When a Zn atom (bonded to 3 O; to 4 O without the defect; 2.18 Å from the defect) at an O vacancy (charge 0; the missing O was bonded to 2 Ga and 1 Zn; nearest metals Ga at 1.4 Å, Ga at 1.6 Å, Zn at 2.2 Å, Ga at 3.3 Å and In at 3.3 Å) in a-InGaZnO4 at a low density of 5.24 g/cm³ is calculated with DFT-r2SCAN (remark: such values missed their lab check; a learned potential made the glass), the nuclear quadrupole coupling constant C_Q of ⁶⁷Zn is 45.9 MHz and the electric field gradient asymmetry parameter is 0.67.

When an O atom (bonded to 2 In and 1 Zn; to 2 In and 2 Zn without the defect; 2.21 Å from the defect) at an O vacancy holding one H (charge +1; as H on metal; the missing O was bonded to 2 In and 2 Zn; nearest metals Zn at 2.2 Å, In at 2.2 Å, Zn at 2.6 Å, Zn at 2.6 Å and In at 2.7 Å) in a-In–Ga–Zn–O with cation ratio In:Ga:Zn = 5:1:6 is calculated with DFT-r2SCAN (remark: not checked against measurements; a learned potential made the glass; without the cell's charged background, about 0.2 eV higher per unit of positive charge; with the core hole its sign may differ), the O 1s binding energy shift in the initial-state approximation, relative to the O mean in the pristine film is -0.17 eV and the change in the atom's initial-state O 1s binding energy on introducing the defect is -0.21 eV.

When a surface Mo atom (bonded to H and 10 Mo, and to C of the adsorbate; level with the adsorbate-free surface's top heavy atom) beside intact adsorbed C2H4 on bare Mo(110) surface (adsorbed at a surface density of 0.89 × 10¹⁴ per cm²) is calculated with r2SCAN+rVV10 (remark: at best metastable, as a reacted form is lower), the Mo–H bond length is 2.04 Å, the minimum Mo–Mo bond length is 2.66 Å, the d_max(Mo–Mo) is 3.13 Å and the d(Mo–C_ads) is 2.37 Å.

When the saddle-point configuration for an inward O hop at the (Al,Rh)-terminated RhAl(110) surface (θ_O = 5.3 nm⁻² (4 atoms/cell), least-bound adatom between its lowest on-surface minimum and its lowest subsurface minimum at depth ≤ 2.15 Å, rest of the adlayer still adsorbed) is calculated with rev-vdW-DF2, the maximum host-atom displacement induced by all O atoms in the cell is 0.87 Å and the energy cost of the host-lattice distortion caused by all O atoms in the cell together is 1.78 eV.

We ran r2SCAN+rVV10 on tetraisopropoxohafnium adsorbed on a full inhibitor layer of (dimethylamino)trimethylsilane (bound by SiMe3(NMe2) → SiC5H14N* + ½ H2; 1.9 per nm²) on bare Ru(0001) (1.57 nm² cell) (remark: not checked against measurements) and found that its molecular ΔE_ads (negative for binding) is -0.43 eV.

When the reaction C3H4F3S* → C3H3F3 + S* + H* at a full inhibitor layer of CF3C2H4SH (bound by CF3C2H4SH + NH2* → C3H4SF3* + NH3; 3.4 per nm²) on amorphous Si3N4, surface groups: 4.3 NH2/nm² + 4.3 NH/nm² (A = 1.16 nm² per cell) is calculated with r2SCAN+rVV10 (remark: one patch of a glass that a learned potential made; the slab has a lower form), the transition-state Bader charge of the reacting N atom is -1.80 e, the transition-state Bader charge of the reacting S atom is -1.09 e and the transition-state Bader charge of the reacting H atom is 0.45 e.

When 2L SnSe2 with antiparallel AbC-AcB stacking order (stacking written from the bottom layer up, anion sites capitalized, field-effect doping with two symmetric gates, 300 K electronic temperature, no relaxation upon doping, top vacuum referenced to bottom vacuum, both extrapolated to the midpoint between the two surface atomic planes) is calculated with rev-vdW-DF2 with spin-orbit coupling (remark: the same calculation in r2SCAN+rVV10 missed its lab check), the electrostatic potential step at p = 3×10¹³ cm⁻² is 14.3 mV, the electrostatic potential step at p = 1×10¹³ cm⁻² is 24.0 mV, the electrostatic potential step at p = 0.3×10¹³ cm⁻² is 29.9 mV, the potential step at zero carrier density is 33.1 mV, the potential step at an electron density of 0.3×10¹³ cm⁻² is 28.2 mV and the potential step at an electron density of 1×10¹³ cm⁻² is 17.6 mV.

When the gas-phase silylation Ti(N(CH3)2)3Cp + Si2H6 → Ti(N(CH3)2)2(SiH3)Cp + SiH3N(CH3)2 is calculated with transition-state theory with Eckart tunneling on PBE0-D3(BJ)//ωB97X-D3(BJ) (remark: not checked against measurements), the log10 k at 100 °C (high-pressure limit, k in cm³ molecule⁻¹ s⁻¹) is -34.7, the log10 k at 200 °C (high-pressure limit, k in cm³ molecule⁻¹ s⁻¹) is -31.2, the log10 k at 300 °C (high-pressure limit, k in cm³ molecule⁻¹ s⁻¹) is -28.8 and the log10 k at 400 °C (high-pressure limit, k in cm³ molecule⁻¹ s⁻¹) is -27.1.